Computed values

Compound & System & Functional & Remark & Result \\
\hline
splitting of cyclo[C(CH2)CHCHCHCH] into cyclo[C(CH)CHCHCHCH] and atomic hydrogen on silicon-terminated PtSi(011) (all species adsorbed, axes b < a < c) & - & harmonic transition-state theory on rev-vdW-DF2 & this method missed its lab check on barriers & log₁₀ of the forward rate constant k_f (s⁻¹) at 200 °C -6.0; log₁₀ of the forward rate constant k_f (s⁻¹) at 300 °C -2.5; log₁₀ of the forward rate constant k_f (s⁻¹) at 400 °C -0.1; log₁₀(k_−1/s⁻¹), reverse step, per site with θ = 1 for each reacting adsorbate, T = 300 °C 1.3; log10 of the reactive uptake coefficient per gas-surface collision at T = 300 °C 0.0 \\
gas-phase reaction Al(CH3CH(CH2)CH3)Cl2 → AlHCl2 + CH3C(CH2)CH3 & - & r2SCAN+rVV10//PBE0-D3(BJ) & the same calculation in ωB97M-V missed its lab check on main-group barriers; the saddle lies below the separated products & ΔH‡ at 298 K for one step 98.5 kJ mol⁻¹ \\
layer of H adatoms on the (100) surface of CoSi with mixed Co-Si termination & periodic surface cell of 1.17 square nanometres & r2SCAN+rVV10//rev-vdW-DF2 & not checked against measurements; the surface itself rearranges; the slab's lower magnetic state isn't used & ΔE_f per adsorbate at 23.9 nm^-2 vs. H2(g), mean -0.08 eV \\
wet-etch step in which aqueous F⁻ breaks the Si-O bond of the SiO2 cluster model Si(OH)3-OSi(OH)3 & 1 further explicit water, etchant at 1 mol/L, associative path & ωB97M-V/C-PCM//B3LYP-D4 & this method missed its lab check; with so few waters the separated reactants lie too high, so the etchant seems too reactive & reactant-complex free energy at 25 °C, referenced to the free reactants -42.5 kJ mol⁻¹; G_rel of the 1st TS (forming Si–F bond, 25 °C, zero at separated reactants) -8.7 kJ mol⁻¹; Gibbs energy of the addition intermediate at 25 °C measured from the isolated reactants -29.7 kJ mol⁻¹; G_rel(TS2) at 25 °C (Si–O bond rupture, isolated reactants = 0) 7.6 kJ mol⁻¹; relative Gibbs energy of the post-reaction complex (25 °C, separated reactants as zero) -12.0 kJ mol⁻¹ \\